amorphous In-Zn oxide (In:Zn = 5:1), O atom (bonded to 3 In and 1 Zn; 3.07 Å from the defect) at interstitial H (charge -1; as H on metal; nearest metals In at 1.9 Å, In at 2.0 Å, In at 2.8 Å, Zn at 3.0 Å and In at 3.2 Å); r²SCAN (remark: such values missed their lab check; a learned potential made the glass; usually not the lowest form at this charge; includes a lasting rearrangement of the glass); ¹⁷O NMR quadrupolar coupling parameter C_Q: 3.95 MHz; EFG tensor asymmetry: 0.13
a-In-Ga-O (cation ratio In:Ga = 1:1), O atom (bonded to 2 In and 1 Ga; 3.36 Å from the defect) at an O vacancy (charge +2; the missing O was bonded to 3 In and 1 Ga; nearest metals In at 2.3 Å, Ga at 2.4 Å, In at 2.6 Å, In at 2.8 Å and In at 3.8 Å); r²SCAN (remark: such values missed their lab check; a learned potential made the glass); ¹⁷O NMR quadrupolar coupling parameter C_Q: 3.30 MHz; EFG tensor asymmetry: 0.72
amorphous InGaZnO_x (In/Ga/Zn molar ratio 2/1/2), O atom (bonded to 1 In and 3 Zn at 1.98 to 2.46 Å), pristine structure from quench run 7; r²SCAN (remark: such values missed their lab check; a learned potential made the glass); ¹⁷O NMR quadrupolar coupling parameter C_Q: 4.11 MHz; EFG tensor asymmetry: 0.27
amorphous InGaZnO_x (In/Ga/Zn molar ratio 4/1/1), O atom (neighbours In at 2.14 Å (which has 5 O), In at 2.16 Å (5 O), In at 2.21 Å (5 O), In at 2.23 Å (6 O); 2.68 Å from the defect) at an O vacancy holding one H (charge +1; as H on metal; the missing O was bonded to 4 In; nearest metals In at 2.1 Å, In at 2.2 Å, In at 2.3 Å, In at 2.8 Å and In at 3.8 Å); LAK on r2SCAN geometries (remark: such values missed their lab check; a learned potential made the glass); ¹⁷O NMR quadrupolar coupling parameter C_Q: -2.52 MHz; EFG tensor asymmetry: 0.48
amorphous InGaZnO_x (In/Ga/Zn molar ratio 1/2/1), O atom (bonded to 1 In and 2 Ga; 3.37 Å from the defect) at interstitial H (charge -1; as H on metal; nearest metals Zn at 1.6 Å, Ga at 1.8 Å, Ga at 2.6 Å, Ga at 3.2 Å and In at 3.2 Å); r²SCAN (remark: such values missed their lab check; a learned potential made the glass; usually not the lowest form at this charge; includes a lasting rearrangement of the glass); ¹⁷O NMR quadrupolar coupling parameter C_Q: -4.38 MHz; EFG tensor asymmetry: 0.46
amorphous InGaZnO_x (In/Ga/Zn molar ratio 2/1/3), O atom (bonded to 2 Ga and 1 Zn at 1.84 to 1.98 Å), pristine structure from quench run 3; r²SCAN (remark: such values missed their lab check; a learned potential made the glass); ¹⁷O NMR quadrupolar coupling parameter C_Q: 4.88 MHz; EFG tensor asymmetry: 0.73
amorphous InGaZnO_x (In/Ga/Zn molar ratio 5/1/6), O atom (bonded to 2 In and 1 Zn; 3.35 Å from the defect) at an O vacancy holding one H (charge -1; as H on metal; the missing O was bonded to 1 In, 1 Ga and 2 Zn; nearest metals Ga at 1.5 Å, Zn at 1.9 Å, In at 2.0 Å, Zn at 2.7 Å and Zn at 2.8 Å); r²SCAN (remark: such values missed their lab check; a learned potential made the glass; it may ionize in a larger cell; metals trap two of the electrons, and in HSE06 such forms are almost never as stable as charge +1); ¹⁷O NMR quadrupolar coupling parameter C_Q: 4.53 MHz; EFG tensor asymmetry: 0.54
a-Ga-Zn-O (cation ratio Ga:Zn = 1:1), O atom (bonded to 2 Ga and 1 Zn; 2.93 Å from the defect) at an O vacancy (charge 0; the missing O was bonded to 2 Ga and 1 Zn; nearest metals Zn at 1.5 Å, Ga at 1.6 Å, Ga at 2.5 Å, Zn at 3.0 Å and Ga at 3.3 Å); r²SCAN (remark: such values missed their lab check; a learned potential made the glass); ¹⁷O NMR quadrupolar coupling parameter C_Q: 6.07 MHz; EFG tensor asymmetry: 0.29
a-In-Zn-O (cation ratio In:Zn = 1:3), O atom (bonded to 1 In and 3 Zn; 2.94 Å from the defect) at an O vacancy (charge +2; the missing O was bonded to 1 In and 3 Zn; nearest metals Zn at 2.3 Å, Zn at 2.3 Å, Zn at 2.5 Å, In at 2.5 Å and Zn at 3.1 Å); r²SCAN (remark: such values missed their lab check; a learned potential made the glass; includes a lasting rearrangement of the glass); ¹⁷O NMR quadrupolar coupling parameter C_Q: 2.61 MHz; EFG tensor asymmetry: 0.64
amorphous In-Zn oxide (In:Zn = 2:1), O atom (bonded to 2 In and 2 Zn; 2.46 Å from the defect) at interstitial H (charge -1; as H on metal; nearest metals In at 1.8 Å, In at 2.1 Å, In at 2.4 Å, Zn at 3.0 Å and Zn at 3.1 Å); LAK on r2SCAN geometries (remark: such values missed their lab check; a learned potential made the glass; usually not the lowest form at this charge); ¹⁷O NMR quadrupolar coupling parameter C_Q: -1.77 MHz
a-In-Zn-O (cation ratio In:Zn = 1:1), O atom (bonded to 2 In and 2 Zn; 2.79 Å from the defect) at an O vacancy holding one H (charge -1; as H on metal; the missing O was bonded to 1 In and 2 Zn; nearest metals Zn at 1.8 Å, In at 2.4 Å, Zn at 2.4 Å, In at 3.4 Å and Zn at 3.7 Å); r²SCAN (remark: such values missed their lab check; a learned potential made the glass; it may ionize in a larger cell; metals trap two of the electrons, and in HSE06 such forms are almost never as stable as charge +1); ¹⁷O NMR quadrupolar coupling parameter C_Q: -3.61 MHz; EFG tensor asymmetry: 0.39
InGaZnO4 (amorphous, quench rate = 3 K/ps), O atom (bonded to 2 Ga and 2 Zn; 3.95 Å from the defect) at an O vacancy holding one H (charge -1; as H on metal; the missing O was bonded to 1 In, 1 Ga and 1 Zn; nearest metals Ga at 1.6 Å, In at 1.9 Å, Zn at 1.9 Å, Ga at 3.2 Å and In at 3.5 Å); r²SCAN (remark: such values missed their lab check; a learned potential made the glass; metals trap two of the electrons, and in HSE06 such forms are almost never as stable as charge +1; includes a lasting rearrangement of the glass); ¹⁷O NMR quadrupolar coupling parameter C_Q: 1.58 MHz; EFG tensor asymmetry: 0.83
amorphous In2O3, O atom (bonded to 3 In at 2.02 to 2.12 Å) (the higher in coupling of 2 such), pristine structure from quench run 6; HSE06 on r2SCAN geometries (remark: such values missed their lab check; a learned potential made the glass); ¹⁷O NMR quadrupolar coupling parameter C_Q: 6.40 MHz
amorphous InGaZnO_x (In/Ga/Zn molar ratio 1/4/1), O atom (bonded to 1 In and 2 Ga at 1.84 to 2.19 Å), pristine structure from quench run 4; r²SCAN (remark: such values missed their lab check; a learned potential made the glass); ¹⁷O NMR quadrupolar coupling parameter C_Q: 4.80 MHz; EFG tensor asymmetry: 0.26
a-Ga-Zn-O (cation ratio Ga:Zn = 2:1), O atom (bonded to 3 Ga at 1.86 to 1.93 Å), pristine structure from quench run 4; HSE06 on r2SCAN geometries (remark: such values missed their lab check; a learned potential made the glass); ¹⁷O NMR quadrupolar coupling parameter C_Q: 6.05 MHz
amorphous In-Ga oxide (In:Ga = 1:5), O atom (bonded to 3 Ga; 2.64 Å from the defect) at an O vacancy with two H 3.9 and 4.1 Å away (charge 0; as two H on metals; the missing O was bonded to 3 Ga; the metals nearest to the vacant site are Ga at 2.1 Å, Ga at 2.1 Å, Ga at 2.8 Å, Ga at 2.9 Å and Ga at 2.9 Å); r²SCAN (remark: such values missed their lab check; a learned potential made the glass; includes a lasting rearrangement of the glass); ¹⁷O NMR quadrupolar coupling parameter C_Q: 4.63 MHz; EFG tensor asymmetry: 0.85
a-Ga-Zn-O (cation ratio Ga:Zn = 5:1), O atom (bonded to 3 Ga at 1.89 to 1.96 Å) (the higher in coupling of 2 such), pristine structure from quench run 4; HSE06 on r2SCAN geometries (remark: such values missed their lab check; a learned potential made the glass); ¹⁷O NMR quadrupolar coupling parameter C_Q: 5.67 MHz
amorphous In-Ga-Zn oxide (In:Ga:Zn = 4:2:3), O atom (bonded to 1 In, 1 Ga and 1 Zn; 3.16 Å from the defect) at an O vacancy (charge 0; the missing O was bonded to 2 In and 2 Zn; nearest metals Zn at 1.8 Å, In at 1.9 Å, Zn at 2.1 Å, In at 2.4 Å and Ga at 3.4 Å); HSE06 on r2SCAN geometries (remark: such values missed their lab check; a learned potential made the glass; the sign means little, as η is near 1); ¹⁷O NMR quadrupolar coupling parameter C_Q: 5.03 MHz
a-In-Zn-O (cation ratio In:Zn = 1:2), O atom (bonded to 2 In and 1 Zn at 1.98 to 2.08 Å), pristine structure from quench run 6; HSE06 on r2SCAN geometries (remark: such values missed their lab check; a learned potential made the glass); ¹⁷O NMR quadrupolar coupling parameter C_Q: -4.32 MHz
amorphous Ga2O3, O atom (bonded to 3 Ga; 2.49 Å from the defect) at an O vacancy (charge +2; the missing O was bonded to 3 Ga; nearest metals Ga at 1.9 Å, Ga at 2.4 Å, Ga at 2.7 Å, Ga at 3.0 Å and Ga at 3.2 Å); r²SCAN (remark: such values missed their lab check; a learned potential made the glass); ¹⁷O NMR quadrupolar coupling parameter C_Q: 6.79 MHz; EFG tensor asymmetry: 0.37
amorphous InGaZnO_x (In/Ga/Zn molar ratio 2/1/1), O atom (bonded to 2 Ga and 1 Zn; to 1 In, 2 Ga and 1 Zn without the defect; 1.63 Å from the defect) at an O vacancy (charge +2; the missing O was bonded to 2 Ga and 1 Zn; nearest metals Ga at 1.8 Å, Zn at 1.9 Å, Ga at 2.7 Å, Ga at 2.7 Å and Ga at 3.4 Å); r²SCAN (remark: such values missed their lab check; a learned potential made the glass); ¹⁷O NMR quadrupolar coupling parameter C_Q: 4.89 MHz; EFG tensor asymmetry: 0.80
amorphous InGaZnO_x (In/Ga/Zn molar ratio 2/3/1), O atom (bonded to 2 In and 2 Zn; 3.60 Å from the defect) at an O vacancy (charge 0; the missing O was bonded to 1 In, 1 Ga and 2 Zn; nearest metals Ga at 1.3 Å, Zn at 1.8 Å, Zn at 1.9 Å, In at 2.4 Å and In at 3.3 Å); r²SCAN (remark: such values missed their lab check; a learned potential made the glass); ¹⁷O NMR quadrupolar coupling parameter C_Q: -2.21 MHz; EFG tensor asymmetry: 0.82
amorphous InGaZnO_x (In/Ga/Zn molar ratio 3/2/1), O atom (bonded to 2 In and 1 Ga at 1.82 to 2.15 Å), pristine structure from quench run 5; r²SCAN (remark: such values missed their lab check; a learned potential made the glass); ¹⁷O NMR quadrupolar coupling parameter C_Q: 3.67 MHz; EFG tensor asymmetry: 0.30
amorphous InGaZnO_x (In/Ga/Zn molar ratio 1/3/6), O atom (bonded to 1 In and 3 Zn; 2.76 Å from the defect) at an O vacancy holding one H (charge -1; as H on metal; the missing O was bonded to 1 Ga and 3 Zn; nearest metals Zn at 1.9 Å, Zn at 2.0 Å, Ga at 2.1 Å, Zn at 2.7 Å and Ga at 2.8 Å); r²SCAN (remark: such values missed their lab check; a learned potential made the glass; metals trap two of the electrons, and in HSE06 such forms are almost never as stable as charge +1); ¹⁷O NMR quadrupolar coupling parameter C_Q: -1.06 MHz; EFG tensor asymmetry: 0.38
amorphous InGaZnO_x (In/Ga/Zn molar ratio 5/1/3), O atom (bonded to 2 In, 1 Ga and 1 Zn; 3.59 Å from the defect) at an O vacancy with one H 2.5 Å away (charge -1; as H on metal; the missing O was bonded to 2 In, 1 Ga and 1 Zn; the metals nearest to the vacant site are In at 1.8 Å, In at 1.9 Å, In at 2.7 Å, In at 3.3 Å and Ga at 3.6 Å); r²SCAN (remark: such values missed their lab check; a learned potential made the glass; it may ionize in a larger cell; metals trap two of the electrons, and in HSE06 such forms are almost never as stable as charge +1); ¹⁷O NMR quadrupolar coupling parameter C_Q: 2.48 MHz; EFG tensor asymmetry: 0.26
a-Ga-Zn-O (cation ratio Ga:Zn = 1:2), O atom (bonded to 4 Zn at 1.95 to 2.01 Å), pristine structure from quench run 5; r²SCAN (remark: such values missed their lab check; a learned potential made the glass); ¹⁷O NMR quadrupolar coupling parameter C_Q: 1.89 MHz; EFG tensor asymmetry: 0.70
a-In-Ga-O (cation ratio In:Ga = 3:1), O atom (bonded to 2 In and 1 Ga at 1.85 to 2.33 Å), pristine structure from quench run 7; r²SCAN (remark: such values missed their lab check; a learned potential made the glass); ¹⁷O NMR quadrupolar coupling parameter C_Q: 5.36 MHz; EFG tensor asymmetry: 0.34
amorphous In-Ga oxide (In:Ga = 1:2), O atom (bonded to 2 In and 1 Ga; 2.91 Å from the defect) at an O vacancy (charge 0; the missing O was bonded to 3 Ga; nearest metals Ga at 1.5 Å, In at 2.2 Å, Ga at 2.8 Å, Ga at 2.9 Å and Ga at 3.4 Å); r²SCAN (remark: such values missed their lab check; a learned potential made the glass); ¹⁷O NMR quadrupolar coupling parameter C_Q: -3.73 MHz; EFG tensor asymmetry: 0.57
amorphous In-Ga-Zn oxide (In:Ga:Zn = 3:1:1), O atom (bonded to 2 In and 1 Zn at 1.93 to 2.11 Å), defect-free, quenched sample 8; HSE06 on r2SCAN geometries (remark: such values missed their lab check; a learned potential made the glass); ¹⁷O NMR quadrupolar coupling parameter C_Q: 4.31 MHz
a-Ga-Zn-O (cation ratio Ga:Zn = 1:5), O atom (bonded to 1 Ga and 2 Zn; 3.96 Å from the defect) at an O vacancy (charge +2; the missing O was bonded to 4 Zn; nearest metals Zn at 2.1 Å, Zn at 2.4 Å, Zn at 2.6 Å, Zn at 3.0 Å and Ga at 3.2 Å); r²SCAN (remark: such values missed their lab check; a learned potential made the glass; includes a lasting rearrangement of the glass); ¹⁷O NMR quadrupolar coupling parameter C_Q: 3.32 MHz; EFG tensor asymmetry: 0.66
amorphous InGaZnO_x (In/Ga/Zn molar ratio 10/1/1), O atom (bonded to 4 In; 2.89 Å from the defect) at an O vacancy (charge 0; the missing O was bonded to 2 In and 1 Ga; nearest metals Ga at 1.5 Å, In at 1.6 Å, In at 2.3 Å, In at 3.2 Å and In at 3.5 Å); r²SCAN (remark: such values missed their lab check; a learned potential made the glass); ¹⁷O NMR quadrupolar coupling parameter C_Q: -1.99 MHz; EFG tensor asymmetry: 0.88